DFT results

We ran DFT (LDA) on FePtNi6 [P4/mmm] (under biaxial strain of +1% in the (110) plane) and found that its electronic DOS in a window of about ±0.2 eV centered on the Fermi energy is 1.299 states/eV per atom, its spin polarization near the Fermi level is -58.98 % and its largest on-site spin moment is 2.728 Bohr magnetons.

When BaRhAgAs2 [I-4m2] (under biaxial strain of +3% in the (001) plane) is calculated with DFT-PBE, the electronic DOS in a window of about ±0.2 eV centered on the Fermi energy is 0.611 states/eV per atom, the E_strained − E_unstrained is 6.227 meV atom⁻¹ and the average in-plane stress (tensile positive) is 1.875 GPa.

When Sc3AlN [Pm-3m] is calculated with DFT-PBEsol, the electronic DOS in a window of about ±0.2 eV centered on the Fermi energy is 0.457 states/eV per atom.

We ran DFT-PBEsol on CdPbAs2 [P-4m2] (at 4 GPa) (remark: doubtful) and found that its electronic DOS in a window of about ±0.2 eV centered on the Fermi energy is 0.118 states/eV per atom.

When CdIn2GeO6 [P-6m2] (at 7.5 GPa) is calculated with DFT-PBEsol, the electronic DOS in a window of about ±0.2 eV centered on the Fermi energy is 0.087 states/eV per atom.

When Nb2S3Se [R3m] is calculated with DFT (LDA), the electronic DOS in a window of about ±0.2 eV centered on the Fermi energy is 0.877 states/eV per atom.

We ran LDA (VWN) on Ta3Mo3N4 [P4mm] (+1% uniaxial strain along [110]) and found that its electronic DOS in a window of about ±0.2 eV centered on the Fermi energy is 0.350 states/eV per atom.

We ran DFT-PBE on TiMoN2 [P-6m2] (-2% biaxial strain in the (10-10) plane) and found that its electronic DOS in a window of about ±0.2 eV centered on the Fermi energy is 0.372 states/eV per atom, its mean Fermi speed is 2.176 10⁵ m/s, its E_strained − E_unstrained is 18.02 meV atom⁻¹ and its average in-plane stress (tensile positive) is -14.81 GPa.

We ran DFT (r2SCAN) on SnHgSeTe [Pmm2] (-3% uniaxial strain along [001], other dimensions held) and found that its electronic DOS in a window of about ±0.2 eV centered on the Fermi energy is 0.191 states/eV per atom, its mean Fermi speed is 7.356 10⁵ m/s, its E_strained − E_unstrained is 2.389 meV atom⁻¹ and its stress along the uniaxial loading direction (positive for tension) is -0.969 GPa.

We ran WC on SnPbGe2 [P-4m2] and found that its electronic DOS in a window of about ±0.2 eV centered on the Fermi energy is 0.116 states/eV per atom.

We ran optB86b-vdW on ordered Zr0.5Ti0.5Cu [Amm2] and found that its electronic DOS in a window of about ±0.2 eV centered on the Fermi energy is 1.181 states/eV per atom and its mean Fermi speed is 1.877 10⁵ m/s.

We ran DFT-PBEsol on ordered Ba0.5Sr0.5WO3 [Fm-3m] and found that its electronic DOS in a window of about ±0.2 eV centered on the Fermi energy is 0.312 states/eV per atom.